Computed values

Hf6In2N [Fm-3m, No. 225]
functional: GGA-PBEsol
density of states within about 0.4 eV of the Fermi level: 0.797 states/eV per atom
shear modulus (Hill average): 47.31 GPa
Young's modulus (Hill average): 127.4 GPa
elastic constant C11: 173.9 GPa
elastic constant C12: 120.5 GPa
elastic constant C44: 69.43 GPa

ordered PtS0.25Se0.5Te1.25 [P3m1, No. 156], neutral V_Pt center (site 2 of 4), calculated in a cell of 36 atoms
functional: r²SCAN+rVV10
remark: doubtful: the average over energy may be far from the value at the Fermi level itself, and can even change the other way
density of states within about 0.4 eV of the Fermi level: 0.319 states/eV per atom

Y8GeSe3S3 [R-3m, No. 166]
functional: r²SCAN
density of states within about 0.4 eV of the Fermi level: 0.405 states/eV per atom

LaNiCuGa [R3m, No. 160]
functional: HISS
density of states within about 0.4 eV of the Fermi level: 0.520 states/eV per atom